According to DFT (r2SCAN), Fe1 P1 Ta1 in Pnma has a magnetic moment of 0.0 μB/atom.

At the DFT (r2SCAN) level, BaCN2 in R-3c shows a magnetic moment of 0.0 μB/atom.

At the DFT (r2SCAN) level, Mg2V8O15 in C2/c (remark: the magnetic order is undecided) shows a magnetic moment of 0.6 μB/atom.

At the DFT (r2SCAN) level, B1 Mn3 in Cmcm shows a magnetic moment of 0.0 μB/atom.

At the r²SCAN+rVV10 level, Os1 Sn1 Th2 in P21/m shows a magnetic moment of 0.0 μB/atom.

According to DFT (r2SCAN), Fe1 Ga6 Si2 in P-62m has a magnetic moment of 0.0 μB/atom.

At the DFT (r2SCAN) level, As2 Zr3 in Pnma shows a magnetic moment of 0.0 μB/atom.

At the DFT (r2SCAN) level, V3Se4 in C2/m shows a magnetic moment of 0.0 μB/atom.

According to r²SCAN+rVV10, I2 Se1 Tl4 in Pbam has a magnetic moment of 0.0 μB/atom.

According to r²SCAN+rVV10, K2SeBr6 in Fm-3m has a magnetic moment of 0.0 μB/atom.

According to DFT (r2SCAN), Hf1 O6 Sr4 in R-3c has a magnetic moment of 0.0 μB/atom.

According to r²SCAN+rVV10, Ni5 Si1 in Cmmm has a magnetic moment of 0.3 μB/atom.

According to DFT (r2SCAN), Pt1 Sb1 Ti6 in Pm-3 has a magnetic moment of 0.0 μB/atom.

According to r²SCAN+rVV10, anti-Ruddlesden–Popper Ca4As2O has a magnetic moment of 0.0 μB/atom.

At the DFT (r2SCAN) level, C3 N1 Ti4 in R-3m shows a magnetic moment of 0.0 μB/atom.

At the DFT (r2SCAN) level, Cu3 Ni4 O12 Tm1 in Im-3 (remark: 4f moments left out) shows a magnetic moment of 0.2 μB/atom.

According to DFT (r2SCAN), Ba10 Cu5 O17 in P-1 has a magnetic moment of 0.0 μB/atom.

According to DFT (PBEsol), chalcopyrite CuBSe2 in I-42d has a magnetic moment of 0.0 μB/atom.

At the DFT (r2SCAN) level, Ni3InSn2 in P6/mmm shows a magnetic moment of 0.0 μB/atom.

At the r²SCAN+U level, Fe2 Li2 O11 Si4 in P-1 (remark: the magnetic order is undecided) shows a magnetic moment of 0.4 μB/atom.

According to DFT (r2SCAN), C4 Hf5 Zr1 in C2/m has a magnetic moment of 0.0 μB/atom.

According to DFT (r2SCAN), potassium scandium pyrophosphate in P21/c has a magnetic moment of 0.0 μB/atom.

According to DFT (r2SCAN), Y4Al4O11 in P1 has a magnetic moment of 0.0 μB/atom.

At the DFT (r2SCAN) level, Sr1 Te2 in I4/mcm shows a magnetic moment of 0.0 μB/atom.